Within DFT (r2SCAN), the (001) surface plane of LiEu2IrO6 (P2_1/c) (Eu2O2-terminated, with 2 O beneath) is found to have a work function φ of 3.54 eV.
The (001) surface plane of Pd2US4 (I4_1/a) (terminated by a half-occupied layer of Pd, with 2 S beneath) was studied in DFT (r2SCAN), where its bulk CBM minus lowest unoccupied surface-state energy equals 0.27 eV and its isotropic part of the surface stress tensor (positive for tension) equals 0.5 N/m.
Within r2SCAN+rVV10 with HSE06 band edges, H_{i} in MgCd2ZnTe4 (I-4) is found to have a (-/+) CTL above the VBM of 1.10 eV and a (-/+) CTL below the CBM of 1.04 eV.
Within r2SCAN with HSE06 band edges, Dy on Rb's site in RbDyO2 (R-3m) (in the growth that favours it most) (remark: further charges may be stable) is found to have a ΔH_f (E_F = E_VBM + E_g/2) of 0.87 eV.